DFT results

crystal, space group, case, experiment, method, remark, result
Zr2PdSb3, No. 115, "+3% biaxial strain in the (001) plane, other dimensions held", -, HSE06, -, "density of states within about 0.2 eV of the Fermi level 0.422 states/eV per atom; energy relative to the unstrained cell 29.35 meV/atom; mean in-plane stress, positive in tension 6.519 GPa"
Ru2Al3, No. 139, -1.5% biaxial strain in the (110) plane, -, r²SCAN, -, lattice constant a 3.069 Å; lattice constant c 14.05 Å; density 7.104 g/cm³; mean distance to the nearest neighbour 2.506 Å; shortest distance from Ru to its first shell of neighbours 2.479 Å; longest distance from Ru to its first shell of neighbours 3.069 Å
BaMgBiH, No. 129, -, -, rSCAN, -, volume 27 Å³/atom
Al2NP, No. 8, -2% uniaxial strain along [100], -, r²SCAN, -, lattice constant a 11.19 Å; lattice constant b 3.462 Å; lattice constant c 6.089 Å; density 2.832 g/cm³; mean distance to the nearest neighbour 2.012 Å; shortest distance from P to its first shell of neighbours 2.291 Å
AuAg2Zn, C2/m, -, -, PBEsol, -, density of states within about 0.4 eV of the Fermi level 0.288 states/eV per atom
Sc3InY2N6, No. 156, -, -, r²SCAN, -, energy of formation -1.7 eV/atom
MgCdZn2Se2S2, No. 5, -, -, r²SCAN, -, hole mass (harmonic mean over directions) 0.422 m_e; highest zone-centre vibration of the computed cell 354.3 cm⁻¹; energy of mixing from MgCdZn2Se4 and MgCdZn2S4 in the I-42m structure 4.275 meV/atom
Co2RhAl3, No. 123, -, -, mBEEF, -, volume 12 Å³/atom
La4SeO3, No. 221, -, -, LDA, -, computed band gap 0.0 eV
MgRu2Al3, No. 123, -, -, PBEsol, -, "resistivity times mean free path, ρλ (in the basal plane) 15.69 10⁻¹⁶ Ω m²; resistivity times mean free path, ρλ (along c) 27.18 10⁻¹⁶ Ω m²; Poisson's ratio (Hill average) 0.214; longitudinal speed of sound in a polycrystal 6.455 km/s; transverse speed of sound in a polycrystal 3.895 km/s; elastic Debye temperature 523.9 K"
MgO, F-43m, -, "MgO (rock-salt, Fm-3m): band gap 7.8 eV (approximate)", AM05, -, computed smallest direct gap 3.680 eV
AuPt3, Pmmm, on the lattice of RhPt3, -, r2SCAN+rVV10, -, density of states within about 0.2 eV of the Fermi level 1.193 states/eV per atom; mean Fermi velocity 3.662 10⁵ m/s
In5As4Sb, I-4, -, -, PBEsol+D3(BJ), -, energy of formation -0.1 eV/atom
ScGaN2, No. 166, -1% uniaxial strain along [0001], -, HSE06, -, computed smallest direct gap 4.198 eV
CaPt2BP, No. 107, -, -, PET-OMat-S (machine-learned potential), -, energy of formation -0.6 eV/atom
K2NaYI6, No. 146, -, -, PET-MAD-S 1.6 (machine-learned potential), -, bulk modulus 13 GPa
In3Al2As5, No. 160, "+4.5% uniaxial strain along [0001], other dimensions held", -, LDA, -, computed band gap 0.0 eV
GaAlSeS, No. 156, "-3% biaxial strain in the (0001) plane, other dimensions held", -, evGW0@r2SCAN, -, computed band gap 2.3 eV
Sr2HgO2Br2, No. 12, -, -, r2SCAN+D3(BJ), doubtful, hole mass (harmonic mean over directions) 2.757 m_e
WMoSSe3, No. 156, -, -, r2SCAN+D3(BJ), -, energy of formation -0.8 eV/atom
LiAg3I4, No. 121, "+3% biaxial strain in the (001) plane, other dimensions held", -, GFN1-xTB (tight binding), -, computed band gap 2.9 eV
Ti4Ru, I4/m, -, -, PBEsol, -, volume 16 Å³/atom
KNaCd2Bi2, P4mm, on the lattice of KNaMg2Bi2, -, r2SCAN+SOC, -, density of states within about 0.2 eV of the Fermi level 0.078 states/eV per atom
WPd6Zn, No. 123, -, -, WC, -, computed band gap 0.0 eV
VWAgPt, No. 47, -, -, r²SCAN, -, "density of states within about 0.2 eV of the Fermi level 0.973 states/eV per atom; mean Fermi velocity 3.360 10⁵ m/s; Drude plasma energy (mean over directions) 5.189 eV; resistivity times mean free path, ρλ (mean over directions) 7.553 10⁻¹⁶ Ω m²"
Mn5SSe3Te, R3m, -, -, r²SCAN, not the ground state, energy of formation -0.8 eV/atom
BaSr3Ga4Si4, P-6m2, -, -, GAM, -, energy of formation -0.2 eV/atom
PbCdSe2, R3m, -, -, LDA, -, elastic constant C13 28.13 GPa; elastic constant C33 93.10 GPa; elastic constant C44 8.11 GPa; Poisson's ratio (Hill average) 0.373
CaPdAg, No. 74, on the lattice of CaPdCu, -, r2SCAN+rVV10+SOC, -, computed band gap 0.0 eV
LiBSe2, No. 122, at 1.5 GPa, -, r2SCAN+D3(BJ), without LO-TO splitting, top optical phonon 627 cm-1
Ti4Co3Cu, No. 47, -, -, PET-OMat-S (machine-learned potential), -, energy of formation -0.3 eV/atom
InGa5AlSb7, No. 160, -, -, TASK, -, computed smallest direct gap 0.527 eV